Simulation summary

monoclinic KNa2CaFe2(PO4)3 in C2/c, no. 15 | r2SCAN+U | D_calc 3.27 g/cm^3 | ΔE vs. competing phases 42 meV atom⁻¹
monoclinic RbY2BiAl2Ti2O12 in Cm, no. 8 | DD-RSH-CAM with spin-orbit coupling | calculated DD-RSH-CAM minimum direct gap minus fundamental gap 0.05 eV
MgCdZn2Sb4 in P21, temperature: 900, bands: hse06, carriers: holes, doping: 19 | perturbation theory (r2SCAN) | electronic dielectric constant supplied to AMSET 18.6
Sr3As4 in Fdd2, (111) surface | r2SCAN+rVV10 | E_surf 0.68 J/m^2